| formula | space group | system | method | remark | result | observed |
|---|---|---|---|---|---|---|
| ZrSiO4 (zirconium silicate) | No. 141 | - | HSEsol | - | calculated band gap 6.5 eV | band gap 6.5 eV (body-centred tetragonal, approximate experimental value) |
| CsKRb2Mg4Sb4 | No. 107 | - | PBEsol | - | bulk modulus 21 GPa | - |
| Co3InN | Pm-3m | on the lattice of Co3PdN | PBEsol | - | magnetic moment 0.5 μB/atom | - |
| MgPb5SSe5 | No. 10 | - | r2SCAN | - | lowest optical phonon at the zone centre (negative if imaginary) 18.90 cm⁻¹ | - |
| Ru7Pt | No. 187 | - | vdW-DF2 | - | volume 15 Å³/atom | - |
| KNaTl2I4 | P2/m | - | r2SCAN | - | formation energy -1.3 eV/atom | - |
| A15 V3Sn | - | +1% (001) biaxial strain | HSE06 | without LO-TO splitting | highest zone-center phonon 264 cm-1 | - |
| In3Se2S2 | No. 12 | -3% (001) biaxial strain | PBEsol | - | calculated band gap 0.0 eV | - |
| Pb2Ge3C | No. 8 | - | PBEsol | - | lowest optical phonon at the zone centre (negative if imaginary) 38.11 cm⁻¹ | - |
| Ta4C | I41/amd | - | optB88-vdW | - | calculated band gap 0.0 eV | - |
| K2LiAlH6 | No. 225 | - | r2SCAN | - | volume 12 Å³/atom | - |
| SnHf2SiO8 | C2/m | - | B3LYP | - | calculated smallest direct gap 3.897 eV | - |
| CaCu | No. 63 | - | r2SCAN | - | density 3.646 g/cm³; mean distance to the nearest neighbour 2.711 Å; lattice constant a 4.189 Å; lattice constant b 10.66 Å; lattice constant c 4.229 Å; mean distance from the Ca site to its 6 nearest neighbours 3.067 Å | CaCu (α, Pnma): density 3.52 g/cm³ (X-ray diffraction) |
| GaAlN2 | No. 59 | under 8 GPa | LDA | - | volume 9 Å³/atom | - |
| ZrMo2C | No. 65 | - | r²SCAN+SOC | - | density of states within about 0.2 eV of the Fermi level 0.741 states/eV per atom; mean Fermi velocity 3.337 10⁵ m/s | - |
| Ca2CoPt3 | No. 166 | - | PET-OMat-S (machine-learned potential) | not the ground state; without LO-TO splitting | highest zone-center phonon 240 cm-1 | - |